DFT results

With WC, we obtain for ordered Hf0.5Zr0.5O2 (Cmmm) (remark: doubtful: it includes the strain energy of another functional's geometry) an energy per atom referenced to the I41/a structure of 33.68 meV atom⁻¹.
Calculations on NbO2 (C2/m) with DFT-LDA (remark: doubtful: it includes the strain energy of another functional's geometry) yield an energy per atom referenced to the I41/a structure of 60.83 meV atom⁻¹.
With OFR2, we obtain for BaWO4 (Cmcm) an energy per atom referenced to the I41/a structure of 63.90 meV atom⁻¹.